{"compound": "*TaCl5 + *AlCl3 → *AlCl4 + *TaCl4 on Al-terminated Al3Ta(110)", "method": "rev-vdW-DF2", "remark": "close to its periodic image, so may depend on the cell's size; the barrier may be too low, as DFT didn't follow the whole path", "Ta-Cl distance in the transition state (breaking bond) [Å]": 3.30, "Cl-Al distance in the transition state (forming bond) [Å]": 2.89, "magnitude of the transition state's imaginary frequency (rigid slab) [cm-1]": 78, "net Bader charge on the adsorbate in the transition state [e]": -3.70, "zero-point correction to the forward barrier [eV]": -0.01}
{"compound": "the reaction TaNCl* → TaN* + Cl* on N-terminated ε-TaN(10-11)", "method": "rev-vdW-DF2", "Ta-Cl distance in the transition state (breaking bond) [Å]": 3.21, "magnitude of the transition state's imaginary frequency (rigid slab) [cm-1]": 93, "net Bader charge on the adsorbate in the transition state [e]": -1.09, "zero-point correction to the forward barrier [eV]": -0.01}